First-principles data

Compound  System  Method  Remark  Result
gas-phase reaction Mg(OMe)2 + H2O → Mg(OH)(OMe) + MeOH  -  PBE0-D3(BJ)  -  magnitude of the imaginary frequency at the transition state 791 1/cm; length of the O-H bond being cleaved at the first-order saddle point 1.201 Å; length of the Mg-O bond being cleaved at the first-order saddle point 1.930 Å; d(O-H) of the forming bond in the transition state 1.225 Å; d(Mg-O) of the forming bond in the transition state 1.960 Å
adsorbed Co(CO)3(NO) on bare Rh(111)  non-dissociative adsorption, θ = 1.01 nm⁻²  rev-vdW-DF2  the same calculation in r2SCAN+rVV10 missed its lab check; at best metastable, as a reacted form is lower in r2SCAN+rVV10  adsorption energy E_ads (negative = exothermic) -3.20 eV
short-circuited NbN(111)/Al0.75Y0.25N(0001)/NbN(111) capacitor with a wurtzite film and Nb-terminated electrodes  monodomain ordered-alloy ferroelectric (zigzag minority-cation chains) 8 cation layers thick, B1 NbN constrained to its in-plane lattice, abrupt interfaces  PBEsol on r2SCAN+rVV10 geometries  not checked against measurements; the electrode is strained by up to 7.4%; an electrode reconstructed  out-of-plane electric field in the film (negative when opposite to the polarization) 1.5 MV/cm
o-Hf0.5Zr0.5O2 (Pca2₁, polar)  (111) epitaxial film, biaxial strain of +1%, alloy modelled by one Hf16Zr16O64 SQS, spatially uniform switching by oxygen transit through the metal planes, via Pbcm  LDA  not checked against measurements  switching barrier E_b 161.3 meV per formula unit; P_s along c (ΔP/2) 68.0 μC/cm²
otherwise clean Si(001)-2×1 in which one As atom sits in the nearest like top site that has no bond to the site  reaction H* + H* → H2(g) (recombinative desorption) at the two atoms of one dimer (Si-H and Si-H), lateral cell area of 2.36 nm²  HSE06-D3(BJ)//r2SCAN+rVV10  not checked against measurements  reaction energy to the separated products 2.10 eV; ΔE_r to the adsorbed product state, prior to desorption 2.01 eV; E_des (product) 0.09 eV
NH2/NH-terminated β-Si3N4(0001) (6.0 NH2 nm⁻², 6.0 NH nm⁻²)  reaction N-MoCl4* + NH3 → N-MoCl3(NH2)* + HCl (co-reactant's ligand exchange; following N-H* + MoCl5 → N-MoCl4* + HCl; the grafted Mo is bonded to one N of the surface; one surface proton has also moved), lateral cell area of 1.50 nm²  transition-state theory on rev-vdW-DF2//r2SCAN+rVV10  r2SCAN+rVV10 missed its lab check on barriers; the products lie above the transition state  log10 of the rate in s⁻¹ per unoccupied site for gas-phase reactant at 1 Torr crossing the barrier at 100 °C -2.9; log10 of the rate in s⁻¹ per unoccupied site for gas-phase reactant at 1 Torr crossing the barrier at 200 °C -1.6; log10 of the rate in s⁻¹ per unoccupied site for gas-phase reactant at 1 Torr crossing the barrier at 300 °C -0.7; log10 of the rate in s⁻¹ per unoccupied site for gas-phase reactant at 1 Torr crossing the barrier at 400 °C 0.0; base-10 logarithm of the rate constant (s⁻¹) at 100 °C, with the adsorbed state as the initial state -2.1; base-10 logarithm of the rate constant (s⁻¹) at 200 °C, with the adsorbed state as the initial state 1.2
gas-phase reaction Hf(NMe2)3(OAc) → Hf(NMe2)3 + OAc  -  a collision-limit estimate on ωB97M-V//PBE0-D3(BJ)  not checked against measurements; the functionals disagree widely  log₁₀ of the upper-bound high-pressure-limit rate coefficient in s⁻¹ at 200 °C -44.1; log₁₀ of the upper-bound high-pressure-limit rate coefficient in s⁻¹ at 300 °C -32.9; log₁₀ of the upper-bound high-pressure-limit rate coefficient in s⁻¹ at 400 °C -25.1
Al2O3(0001) (α phase, clean surface)  ordered monolayer of the carboxylic acid C12H24O3 (R-COOH → RCOO* + H*, R = 11-hydroxyundecyl, H* on a surface anion), 5.11 × 10¹⁴ molecules/cm², 1 per cell  optB88-vdW on rev-vdW-DF2 geometries  this kind of calculation missed its lab check; such changes were mostly too negative  ΔΦ (vacuum level shift, no band bending) -1.20 eV
clean Ru(0001)  reaction CoCp(CO)2 → C7H4CoO2* + H* (by C-H scission; CoCp(CO)2 = dicarbonyl(cyclopentadienyl)cobalt) at a full inhibitor layer of bis(dimethylamino)dimethylsilane (bound by SiMe2(NMe2)2 → SiC6H17N2* + ½ H2; 1.9 per nm²), slab cell with a surface area of 1.57 nm²  optB88-vdW//r2SCAN+rVV10  not checked against measurements; no path to this product was searched; the inhibitors move aside, over an unknown barrier  reaction energy from the separated reactants to the adsorbed products -2.07 eV
fluorinated silica glass (SiOF) at 7 at.% F (simulated as Si36F8O68)  one triplet O2 molecule, min.-energy site, 1 cell, d(center–nearest atom) = 3.2 Å in pristine glass, min. contact d(O···F) = 3.14 Å  rev-vdW-DF2 on r2SCAN+rVV10 geometries  not checked against measurements; the glass is a bond-switching model; the search can miss sites where the gas takes an electron or reacts  E_sol (vs. free gas, < 0 if bound) -0.25 eV
gaseous Mo(CO)2⁻  doublet, anion of: dicarbonylmolybdenum  ωB97M-V//ωB97X-D3(BJ)  -  electronic spin-state splitting E_quartet − E_doublet 0.22 eV
In-Ga-Zn oxide (amorphous, 5:1:6 metal atomic ratio)  Zn atom (bonded to 5 O; 3.89 Å from the defect) at an O vacancy holding two H (charge +2; as one H on metal and a hydroxyl; the missing O was bonded to 2 In and 1 Ga; nearest metals Ga at 1.7 Å, In at 2.1 Å, Zn at 3.2 Å, In at 3.3 Å and Zn at 3.4 Å)  LAK on r2SCAN geometries  such values missed their lab check; a learned potential made the glass  C_Q (e²qQ/h) of ⁶⁷Zn 15.9 MHz
gaseous B(CO)⁺  singlet, cation of: carbonylboron  ωB97X-D3(BJ)  -  Hirshfeld charge on B 0.65 e; Hirshfeld (stockholder) charge of bound CO 0.35 e
cyclo[CH(Si)CHCHCHCH] adsorbate on the Si-terminated (10-12) surface of NbSi2  -  RPBE//rev-vdW-DF2  the same calculation in rev-vdW-DF2 missed its lab check  formation energy relative to SiH4(g), CH4(g) and H2(g) 6.28 eV
Si  point defect W_Si, net spin moment: 2 μB for charge 0, 1 μB for charge -1  HISS  this method missed its lab check  (0/-1) CTL above the VBM 1.42 eV; (0/-1) CTL below the CBM 0.00 eV
dissociative electron capture by gaseous GeH3Cl to give GeH2Cl + H⁻  -  r2SCAN-D4//ωB97X-D3(BJ)  not checked against measurements  thermodynamic threshold (T = 0 K) 2.70 eV
In-Ga-Zn oxide (amorphous, 1:1:2 metal atomic ratio)  O atom (bonded to 1 In and 2 Ga; 2.73 Å from the defect) at an O vacancy holding one H (charge +1; as H on metal; the missing O was bonded to 2 Ga and 1 Zn; nearest metals Ga at 1.7 Å, Ga at 1.9 Å, Zn at 2.0 Å, In at 3.2 Å and Zn at 3.4 Å)  HSE06 on r2SCAN geometries  such values missed their lab check; a learned potential made the glass  ¹⁷O NMR quadrupolar coupling parameter C_Q 6.49 MHz
gaseous SeBr2  name: selenium dibromide  binary-encounter-Bethe (BEB) theory on Hartree-Fock orbitals with an ωB97M-V threshold  not checked against measurements  maximum total electron ionization cross section σ_max 11.9 Å²; electron energy E_max at peak ionization cross section 60 eV
amorphous In-Zn-O with In:Zn = 1:2  O atom (bonded to 3 Zn at 1.85 to 1.94 Å), sample 2, generated by quenching, no defect introduced  HSE06 on r2SCAN geometries  such values missed their lab check; a learned potential made the glass  ¹⁷O NMR quadrupolar coupling parameter C_Q 4.72 MHz
diffusion of the O vacancy along the (-111) twin boundary in monoclinic ZrO2  defect charge +2  DD-PBE0  not checked against measurements; no finite-size charge correction; the two grains differ in potential  migration energy along [101] 0.84 eV; activation energy for in-plane migration normal to [101] 1.05 eV; lowest-direction migration energy relative to bulk 0.10 eV
reaction PH2(SH)(g) + e⁻ → PH(SH)⁺(g) + H⁻(g) + e⁻  -  B2GP-PLYP-D3(BJ)//ωB97X-D3(BJ)  not checked against measurements  thermodynamic threshold (T = 0 K) 10.69 eV
low-density amorphous InGaZnO4 (5.24 g/cm³)  O atom (bonded to 1 In, 1 Ga and 1 Zn; 3.06 Å from the defect) at an O vacancy holding one H (charge -1; as H on metal; the missing O was bonded to 2 Ga and 2 Zn; nearest metals Ga at 1.8 Å, Zn at 2.5 Å, Ga at 2.9 Å, In at 3.3 Å and Zn at 3.5 Å)  LAK on r2SCAN geometries  such values missed their lab check; a learned potential made the glass; it may ionize in a larger cell; metals trap two of the electrons, and in HSE06 such forms are almost never as stable as charge +1; includes a lasting rearrangement of the glass  ¹⁷O NMR quadrupolar coupling parameter C_Q 4.63 MHz
the third transition state in the aqueous cleavage of the Si-O bond of Si(OSiH3)(OH)2-OH (a cluster model of SiO2) by HF  3 further explicit waters, etchant at 1 mol/L, associative path; at this point: Si-O breaks  B3LYP-D4/C-PCM  -  Si–O_LG distance (LG: leaving group) 2.299 Å; absolute value of the imaginary frequency 155 1/cm
reaction HF + GeHF2(GeH3) → GeF3(GeH3) + H2 in aqueous solution  1 M undissociated species in pure water, implicit solvent only  ωB97M-V/C-PCM//B3LYP-D4  checked against only a few measurements  reaction Gibbs energy Δ_rG at 25 °C -47.1 kJ/mol